Computed values

compound; space group; method; remark; energy of mixing from SrAgZn and SrCuZn in the P-62m structure [meV/atom]
Sr3Cu2AgZn3; P-62c; PET-OMat-S (machine-learned potential); doubtful: the cell and its end members may not have kept one structure; 0.146
Sr6Cu5AgZn6; P-6; HSE12s; doubtful: it includes the strain energy of another functional's geometry; -0.095